Computed values

According to PBE+D3(BJ), beta-SbO2 in C2/c has a calculated electronic band gap of 2.35 eV. When SbO2 (phase not stated) is measured, the optical gap is 2.95 eV (UV spectroscopy).
At the r²SCAN level, the (11-20) surface of AlBNP in P3m1 (6.3 Å film) shows a calculated electronic band gap of 2.25 eV.